Simulation summary

FeP4O11 (P-1)
functional: r2SCAN+U
Pugh ratio (K/G): 1.07
P-wave velocity V<sub>P</sub>: 4.91 km s⁻¹
shear-wave speed c<sub>s</sub>: 3.17 km s⁻¹
v<sub>m</sub>: 3.48 km s⁻¹
T<sub>Debye</sub>: 443 K
theoretical minimum κ<sub>L</sub>: 1.1 W m⁻¹ K⁻¹